Calculated properties

Sn3CdZnSe5 in Cm
functional: PET-OMat-S (machine-learned potential)
E$_{form}$: -0.43 eV per atom

Ge$_{3}$Si in Imm2, (010)-oriented surface, 19.6 Å film with H-terminated surfaces
functional: optB86b-vdW
VBM depth below vacuum: 4.36 eV

t-HfO$_{2}$, neutral vacant hafnium site, biaxially strained by -3% in the (001) plane, supercell of 24 atoms, oxygen-rich
functional: SevenNet-0 (machine-learned potential)
formation energy: 4.49 eV

Ag$_{2}$BaSe$_{4}$Sn in I222, (001)-oriented surface, 12.9 Å slab
functional: HSE06@PBE
VBM depth below vacuum: 5.46 eV

LuNi$_{4}$P$_{2}$ in P4$_{2}$/mnm, (001)-oriented surface, 7.1 Å slab
functional: r²SCAN
remark: doubtful: it includes the strain energy of another functional's geometry
surface energy: 2.02 J/m2

Co$_{2}$NiPt in Pmmm, neutral carbon interstitial, 32-atom host supercell
functional: r²SCAN
remark: doubtful
net μ$_{spin}$ per cell: 38.63 Bohr magnetons

Ba2InBi in Amm2
functional: PET-OMat-S (machine-learned potential)
E$_{form}$: -0.67 eV per atom

TaGa2Al in I-4m2, (100) surface, 3.8 Å film
functional: PET-OMat-S (machine-learned potential)
surface energy: 1.58 J/m2

Sr2ZrNbO6 in Fm-3m
functional: GGA-PBEsol
E$_{form}$: -3.12 eV per atom

CdO$_{8}$W$_{2}$Zn in P2
functional: GGA-PBEsol
remark: doubtful
harmonic mean of the directional hole effective masses: 1.068 m_0

Al$_{3}$CoTaTi in Amm2, (010)-oriented surface, 5.6 Å slab
functional: LDA
remark: doubtful: it includes the strain energy of another functional's geometry
surface energy: 2.25 J/m2

MgZn3O4 in Amm2, (010) surface, 4.0 Å film
functional: GGA-PBE
surface energy: 2.60 J/m2

BaO$_{6}$SrTi$_{2}$ in Fm-3m
functional: GGA-PBE
average ε$_{∞}$: 6.554
n$_{avg}$ (long-wavelength limit, mean over directions): 2.560
double refraction (n$_{e}$ − n$_{o}$): 0.000
lab value: Ba0.5Sr0.5TiO3 (alloy, Pm-3m): electronic permittivity 5.37 (298 K, square of refractive index, film deposited at 0% OMR, refractive index squared), refractive index 2.45 (film, at 470 nm, 298 K)

Sn3Ge5 in P3m1, Tl substituting for Sn (site 1 of 3), 1 in 12
functional: GGA-PBEsol
energy of substitution: 0.75 eV

L12 Pt$_{3}$Zn, (111)-oriented surface, 4.5 Å slab
functional: GGA-PBEsol
mean nearest-neighbour distance: 2.693 Å
film thickness t from the outermost nuclear positions: 2.309 Å
minimum distance between any two atoms: 2.680 Å

Ni$_{2}$Ta in I4/mmm
functional: GGA-PBEsol
average DOS within approximately ±0.4 eV of the Fermi level: 0.486 states/eV per atom

CuW in P4/mmm, neutral vacant copper site, 32-atom host supercell
functional: GGA-PBE
average DOS within approximately ±0.4 eV of the Fermi level: 0.707 states/eV per atom

PtSeTe in P3m1, neutral platinum interstitial, 27-atom supercell, referenced to the pure elements
functional: SCAN
remark: doubtful: it includes the strain energy of another functional's geometry
formation energy: 2.02 eV

Sc8P3I3 in P-1, S substituting for I (site 1 of 2), 1 in 6
functional: GGA-PBE
cell length a: 3.801 Å
b-axis length: 6.839 Å
lattice parameter c: 12.65 Å
mean dopant-site bond length (CN = 6): 2.526 Å
lattice volume change on a per-atom basis: -3.315 %

O$_{6}$SnTi$_{2}$ in C2, neutral lithium interstitial, 36-atom host supercell
functional: GGA-PBEsol
net μ$_{spin}$ per cell: 1 Bohr magnetons
maximum spin magnetic moment on a single atom: 0.095 Bohr magnetons

AlAs$_{3}$GaIn in P3m1, (11-20)-oriented surface, 6.2 Å slab
functional: LDA
calculated lowest direct band-gap energy E$_{dir}$: 0.555 eV

Ca12Si3GeO4 in Pmm2
functional: HSEsol
calculated E$_{g}$: 0.59 eV

Y2Cl3 in C2/m, (010) surface, 7.7 Å film
functional: GGA-PBE
surface energy: 0.58 J/m2

Ba$_{2}$O$_{6}$SnZr in Fm-3m
functional: MACE-MPA-0 (machine-learned potential)
v$_{L}$ (polycrystal): 6.263 km/s
S-wave velocity of the polycrystalline material: 3.606 km/s
Debye temperature Θ$_{D}$ from the average sound velocity: 483.3 K